According to r2SCAN meta-GGA, Zr2Zn (I4/mmm, #139) has a lowest optical phonon at the zone centre (negative if imaginary) of 150.7 cm⁻¹.
According to DFT-LDA, AuCN (R3m) (remark: doubtful: it relaxed to a cell whose proportions differ from the given one's by over 8%) has a lowest optical phonon at the zone centre (negative if imaginary) of 219.7 cm⁻¹.